1. am-InGaZnO4, O atom (bonded to 2 In and 1 Ga; 3.94 Å from the defect) at an O vacancy holding two H (charge +2; as one H on metal and a hydroxyl; the missing O was bonded to 3 In; nearest metals In at 2.0 Å, In at 2.1 Å, In at 2.3 Å, Zn at 3.1 Å and In at 3.2 Å): r²SCAN (remark: such values missed their lab check; a learned potential made the glass; the sign means little, as η is near 1) oxygen-17 quadrupolar coupling C_Q 3.51 MHz, η (EFG) 0.94
2. SiGe (F-43m) with Ga on 6.25% of the Ge sites (1.5×10²¹ cm⁻³), ordered alloy, periodic array of neutral dopants, at the undoped r2SCAN lattice, no spin-orbit coupling: r²SCAN (remark: the same calculation in HSE06 missed its lab check) calculated band gap change of the undoped host at the same hole concentration in a jellium background 0.032 eV, optical mass of the pristine host at the same hole density with compensating jellium 0.349 m0, bare plasma frequency ωp of the pristine host at equal hole density in a uniform neutralising background 2.41 eV
3. bare (110) face of tungsten, full inhibitor layer of hexafluoroacetylacetone (enol) (bound by Hhfac → C5HO2F6* + ½ H2), 1.48 nm² periodic slab, molecular surface concentration 2.0 nm⁻²: RPBE//r²SCAN+rVV10 (remark: r2SCAN+rVV10 missed its lab check on layers' densities and losses) reaction energy per molecule, averaged over the layer -1.43 eV, reaction energy for re-adsorption of the most weakly bound molecule -1.11 eV
4. 5-layer stack of WS2 in AbA CaC BcB CaC AcA stacking, site letters run upward through the stack, cations lowercase and anions uppercase: r²SCAN+rVV10 (remark: not checked against measurements) valence-band maximum (VBM) at Γ vs. vacuum above the slab -5.336 eV, share of the VBM partial charge density in layer 1 from the bottom 10 %, share of the VBM partial charge density in layer 2 from the bottom 30 %, share of the VBM partial charge density in layer 3 from the bottom 32 %, share of the VBM partial charge density in layer 4 from the bottom 22 %, share of the VBM partial charge density in layer 5 from the bottom 5 %
5. RuO4/m-HfO2(-111) adsorption system, fluorinated surface with 18.3 fluorine atoms/nm², coverage 0.76 × 10¹⁴ cm⁻², molecular state: r²SCAN+rVV10 (remark: the surface is metastable, as it has a lower form; a bond of the surface opens) E_def(surface) 0.40 eV, adsorbate strain energy (distortion/interaction analysis) 0.05 eV, interaction term of the adsorption energy, with adsorbate and surface in their deformed geometries -1.15 eV, nonlocal correlation contribution to the adsorption energy (dispersion) -0.34 eV, ΔZPE_ads 0.03 eV, highest harmonic wavenumber of the adsorbate 1003 cm^-1
6. interstitial F atom at the TiN(111)/Al3Sc(111) coincidence interface with N termination on the TiN side, one solute atom per 0.87 nm², with TiN strained -3.4% and -3.4% to fit a 1:4 surface-cell match at 0° rotation: r²SCAN (remark: this method missed its lab check; an idealized interface, with no sites tried inside the TiN; the fracture surfaces are metastable; the conductor would break within itself first) Rice-Wang change in work of separation per solute atom, solute on the TiN fracture surface (negative if embrittling) -0.77 eV, solute-induced change in the work of separation per unit area, with the solute left on the TiN fracture surface -0.14 J m-2
7. reaction Si(OSiH3)2F-OSiH3 + HF + H3PO4 (aq, Si-O cleavage, SiO2 cluster model), 3 additional explicit water molecules, 1 M preassociated etchant, associative pathway: PBE0-D3(BJ)/SMD//B3LYP-D4 (remark: this method missed its lab check; the change with temperature is unreliable) per-bond log10 TST rate (rate in s⁻¹) for 1 M preassociated etchant at T = 80 °C 1.5, per-bond log10 TST rate (rate in s⁻¹) for 1 M preassociated etchant at T = 160 °C 1.5
8. a free-standing (101) film of 12 cation layers cut from non-polar orthorhombic (Pbcn) ZrO2, indexed on a 5.0 × 5.6 × 5.2 Å cell, bare: r²SCAN+rVV10 (remark: not checked against measurements; the Pbcn crystal isn't quite a minimum; the film left that phase as it relaxed, and what it became depends on the search; the k-mesh can miss a band edge) VBM depth below the mean vacuum level of the two faces 6.64 eV, electron affinity averaged over both surfaces 2.29 eV, calculated band-gap energy (counting any surface states) 4.35 eV
9. gaseous CH2FO, name: fluoromethoxy radical: r²SCAN-D4//ωB97X-D3(BJ) (remark: this method's mean absolute error is over its lab check's limit) adiabatic electron affinity EA_ad 2.35 eV
10. one Zn atom on free-standing monolayer 1H-TaS2 with one Ta vacancy: RPBE on rev-vdW-DF2 geometries (remark: not checked against measurements; leaving the opening costs more) out-of-plane migration barrier through the layer, starting at the deepest site 1.02 eV
11. organosilicate glass (SiCOH) with CH3/Si = 2/3 (Si27C18O45H54 model), one CO2 molecule, static, min.-energy site, 1 cell, d(center–nearest atom) = 2.53 Å in pristine glass, min. contact d(O···H) = 2.45 Å: r²SCAN+rVV10 (remark: the glass is a bond-switching model) 7th largest harmonic wavenumber of the guest species with the host immobilized 100 cm^-1, 8th largest harmonic wavenumber of the guest species with the host immobilized 80 cm^-1, 9th largest harmonic wavenumber of the guest species with the host immobilized 60 cm^-1
12. α-SiO2(0001) (quartz) bearing 9.7 geminal Si-OH groups per nm², ordered monolayer of the aminosilane C14H16F17NSi (O-H* + R-SiMe2(NMe2) → O-SiMe2R* + HNMe2, R = 1H,1H,2H,2H-perfluorodecyl), molecular coverage 2.44 nm⁻², 2 per periodic cell: r²SCAN+rVV10 on rev-vdW-DF2 geometries (remark: not checked against measurements) SAM formation energy per molecule vs the unfunctionalized surface and gas-phase precursor (negative if exothermic) -1.23 eV